Cl$_2$F$_4$K$_2$Re (P2$_1$); DFT-r2SCAN; total magnetic moment per atom 0.00 Bohr magnetons per atom
Cu3TcO4 (P-43m); r²SCAN+U; total magnetic moment per atom 0.00 Bohr magnetons per atom